DFT results

r²SCAN+U run on TlMg4Mn6O15 (space group R32) finished: 6s orbital population per Tl atom (occupied states) = 1.9, Tl 6s-band center vs. VBM (occupied states) = -3.73 eV, 6p orbital population per Tl atom (occupied states) = 0.5, Tl 6p-band center vs. VBM (occupied states) = -3.67 eV, 3d orbital population per Mn atom (occupied states) = 4.9, Mn 3d-band center vs. VBM (occupied states) = -4.13 eV
DFT (r2SCAN) run on ScRhAl5 (space group P4/mmm) finished: 3d orbital population per Sc atom (occupied states) = 2.2, mean energy of the filled scandium 3d states measured from the Fermi level = -2.15 eV, 4d orbital population per Rh atom (occupied states) = 8.5, mean energy of the filled rhodium 4d states measured from the Fermi level = -3.59 eV, 3p orbital population per Al atom (occupied states) = 2.1, mean energy of the filled aluminum 3p states measured from the Fermi level = -3.64 eV
DFT (r2SCAN) run on Pd5AuIn4 (space group P4/mmm) finished: 5p orbital population per In atom (occupied states) = 2.1, mean energy of the filled indium 5p states measured from the Fermi level = -3.93 eV
DFT (r2SCAN) run on CsHB2P2O9 (space group P21/c) finished: 3p orbital population per P atom (occupied states) = 1.1, P 3p-band center vs. VBM (occupied states) = -5.77 eV, 2p orbital population per O atom (occupied states) = 5.0, O 2p-band center vs. VBM (occupied states) = -3.18 eV
DFT (r2SCAN) run on Li4PdGeO6 (space group C2) finished: 4d orbital population per Pd atom (occupied states) = 7.9, Pd 4d-band center vs. VBM (occupied states) = -3.54 eV, 4s orbital population per Ge atom (occupied states) = 0.6, Ge 4s-band center vs. VBM (occupied states) = -7.15 eV, 4p orbital population per Ge atom (occupied states) = 0.9, Ge 4p-band center vs. VBM (occupied states) = -4.60 eV
r²SCAN+rVV10 run on Rb3PrAc2S6 (space group C2/m) finished: 3p orbital population per S atom (occupied states) = 4.9, S 3p-band center vs. VBM (occupied states) = -0.90 eV
r²SCAN+U run on Li3TiV2O6 (space group P-1) finished: 3d orbital population per Ti atom (occupied states) = 2.0, Ti 3d-band center vs. VBM (occupied states) = -5.96 eV, 3d orbital population per V atom (occupied states) = 3.4, V 3d-band center vs. VBM (occupied states) = -2.18 eV, 2p orbital population per O atom (occupied states) = 5.1, O 2p-band center vs. VBM (occupied states) = -5.03 eV
DFT (r2SCAN) run on BaNi2Zn9 (space group I41/amd) finished: 5p orbital population per Ba atom (occupied states) = 6.0, mean energy of the filled barium 5p states measured from the Fermi level = -13.25 eV, 3d orbital population per Ni atom (occupied states) = 9.1, mean energy of the filled nickel 3d states measured from the Fermi level = -1.67 eV, 3d orbital population per Zn atom (occupied states) = 10, mean energy of the filled zinc 3d states measured from the Fermi level = -7.42 eV
DFT (r2SCAN) run on CaRhIrGe2 (space group I-4m2) finished: 4d orbital population per Rh atom (occupied states) = 8.4, mean energy of the filled rhodium 4d states measured from the Fermi level = -3.02 eV, 5d orbital population per Ir atom (occupied states) = 8.2, mean energy of the filled iridium 5d states measured from the Fermi level = -3.24 eV, 4s orbital population per Ge atom (occupied states) = 1.5, mean energy of the filled germanium 4s states measured from the Fermi level = -9.49 eV
DFT (r2SCAN) run on Rb3AgGe4 (space group Pmmn) finished: 4p orbital population per Rb atom (occupied states) = 6.0, Rb 4p-band center vs. VBM (occupied states) = -12.14 eV, 4d orbital population per Ag atom (occupied states) = 9.8, Ag 4d-band center vs. VBM (occupied states) = -4.33 eV, 4s orbital population per Ge atom (occupied states) = 1.6, Ge 4s-band center vs. VBM (occupied states) = -7.11 eV
DFT (r2SCAN) run on Ca3Ru4Ga4 (space group I-43m) finished: 4d orbital population per Ru atom (occupied states) = 7.5, mean energy of the filled ruthenium 4d states measured from the Fermi level = -2.08 eV, 4s orbital population per Ga atom (occupied states) = 1.3, mean energy of the filled gallium 4s states measured from the Fermi level = -6.40 eV, 4p orbital population per Ga atom (occupied states) = 2.4, mean energy of the filled gallium 4p states measured from the Fermi level = -2.30 eV
DFT (r2SCAN) run on Ta2NbRuPt2 (space group Pmma) finished: 5d orbital population per Ta atom (occupied states) = 3.9, mean energy of the filled tantalum 5d states measured from the Fermi level = -2.78 eV, 4d orbital population per Nb atom (occupied states) = 4.2, mean energy of the filled niobium 4d states measured from the Fermi level = -2.43 eV, 4d orbital population per Ru atom (occupied states) = 7.3, mean energy of the filled ruthenium 4d states measured from the Fermi level = -2.63 eV
DFT (r2SCAN) run on Y3PdSn3Ge2 (space group P-62m) finished: 4d orbital population per Y atom (occupied states) = 2.1, mean energy of the filled yttrium 4d states measured from the Fermi level = -2.65 eV, 4d orbital population per Pd atom (occupied states) = 9.3, mean energy of the filled palladium 4d states measured from the Fermi level = -3.82 eV, 5s orbital population per Sn atom (occupied states) = 1.4, mean energy of the filled tin 5s states measured from the Fermi level = -7.58 eV
r²SCAN+rVV10 run on Ba2TeS4 (space group P21/m) finished: 5p orbital population per Ba atom (occupied states) = 6.0, Ba 5p-band center vs. VBM (occupied states) = -12.25 eV, 5s orbital population per Te atom (occupied states) = 1.8, Te 5s-band center vs. VBM (occupied states) = -12.11 eV, 5p orbital population per Te atom (occupied states) = 3.3, 3p orbital population per S atom (occupied states) = 5.0
DFT (r2SCAN) run on CaAg3Ga2 (space group Cmmm) finished: 4d orbital population per Ag atom (occupied states) = 9.8, mean energy of the filled silver 4d states measured from the Fermi level = -5.31 eV, 4s orbital population per Ga atom (occupied states) = 1.3, mean energy of the filled gallium 4s states measured from the Fermi level = -6.74 eV, 4p orbital population per Ga atom (occupied states) = 2.8, mean energy of the filled gallium 4p states measured from the Fermi level = -3.10 eV
DFT (r2SCAN) run on ordered Zn7Ga0.5Al0.5 (space group P4/mmm) finished: 3p orbital population per Al atom (occupied states) = 3.4, mean energy of the filled aluminum 3p states measured from the Fermi level = -4.18 eV
r²SCAN+U run on Y2CrRuO7 (space group Imma) finished: 4d orbital population per Y atom (occupied states) = 1.1, mean energy of the filled yttrium 4d states measured from the Fermi level = -4.30 eV, 3d orbital population per Cr atom (occupied states) = 4.0, mean energy of the filled chromium 3d states measured from the Fermi level = -2.50 eV, 4d orbital population per Ru atom (occupied states) = 5.6, mean energy of the filled ruthenium 4d states measured from the Fermi level = -4.84 eV
DFT (r2SCAN) run on Gd2PtAl6Si4 (space group R-3m) finished: 5d orbital population per Gd atom (occupied states) = 2.2, mean energy of the filled gadolinium 5d states measured from the Fermi level = -2.98 eV, 4f orbital population per Gd atom (occupied states) = 7.1, mean energy of the filled gadolinium 4f states measured from the Fermi level = -5.74 eV, 5d orbital population per Pt atom (occupied states) = 9.0, mean energy of the filled platinum 5d states measured from the Fermi level = -4.80 eV
DFT (r2SCAN) run on SrAg2F4 (space group C2/m) finished: 4d orbital population per Ag atom (occupied states) = 9.9, Ag 4d-band center vs. VBM (occupied states) = -1.27 eV, 2p orbital population per F atom (occupied states) = 5.7, F 2p-band center vs. VBM (occupied states) = -3.44 eV
r²SCAN+rVV10 run on Ba3BiP (space group P21/c) finished: 3p orbital population per P atom (occupied states) = 5.0, P 3p-band center vs. VBM (occupied states) = -0.86 eV
r²SCAN+rVV10 run on Cs3RbAu6S5 (space group P31m) finished: 5p orbital population per Cs atom (occupied states) = 6.0, Cs 5p-band center vs. VBM (occupied states) = -8.17 eV, 4p orbital population per Rb atom (occupied states) = 6.0, Rb 4p-band center vs. VBM (occupied states) = -10.54 eV, 5d orbital population per Au atom (occupied states) = 9.6, Au 5d-band center vs. VBM (occupied states) = -3.12 eV
r²SCAN+rVV10 run on Gd4OsBr4 (space group C2/c) finished: 5d orbital population per Gd atom (occupied states) = 2.0, Gd 5d-band center vs. VBM (occupied states) = -2.75 eV, 4f orbital population per Gd atom (occupied states) = 7.1, Gd 4f-band center vs. VBM (occupied states) = -5.96 eV, 5d orbital population per Os atom (occupied states) = 6.9, Os 5d-band center vs. VBM (occupied states) = -2.52 eV
DFT (r2SCAN) run on KNa7Pb2O7 (space group P21/c) finished: 3p orbital population per K atom (occupied states) = 5.9, K 3p-band center vs. VBM (occupied states) = -13.17 eV, 6s orbital population per Pb atom (occupied states) = 1.2, Pb 6s-band center vs. VBM (occupied states) = -6.87 eV, 6p orbital population per Pb atom (occupied states) = 1.3, Pb 6p-band center vs. VBM (occupied states) = -2.65 eV
DFT (r2SCAN) run on YPt9In2 (space group P4/mmm) finished: 4d orbital population per Y atom (occupied states) = 2.2, mean energy of the filled yttrium 4d states measured from the Fermi level = -3.28 eV, 5d orbital population per Pt atom (occupied states) = 9.0, mean energy of the filled platinum 5d states measured from the Fermi level = -3.08 eV, 5s orbital population per In atom (occupied states) = 1.2, mean energy of the filled indium 5s states measured from the Fermi level = -6.20 eV